crystal, symmetry, case, functional, result
SrCu₃Ag₂, P6/mmm, -, r2SCAN, intraband plasma frequency ωp (isotropic average) 5.811 eV; basal-plane Drude plasma energy ħω_p 4.649 eV; Drude ħω_p (c-axis component) 7.621 eV; directionally averaged resistivity–mean free path product 12.29 10⁻¹⁶ Ω m²; ab-plane ρ × λ 17.11 10⁻¹⁶ Ω m²; ρ0λ along c 7.868 10⁻¹⁶ Ω m²
CSi3, P2/m, -, PBEsol, V/N 13 Å³/atom
LaSc2Al3N6, P3m1, -, r2SCAN, formation energy -1.5 eV per atom
Cu2ZnCl4, P-42m, -, HSE06, V/N 23 Å³/atom
MgHfZn, I4mm, -, r2SCAN, ab-plane ρ × λ 10.42 10⁻¹⁶ Ω m²; ρ0λ along c 33.16 10⁻¹⁶ Ω m²
LuGeTe₃, P3̄1m, -, rev-vdW-DF2, V/N 33 Å³/atom
GdCuMnGe2, I-4m2, "-3.6% biaxial strain in the (100) plane, other dimensions held", PBEsol+U, calculated band gap Eg 0.0 eV
ordered MnIn₀.₅Ga₀.₅, P4/mmm, -, r2SCAN, V/N 16 Å³/atom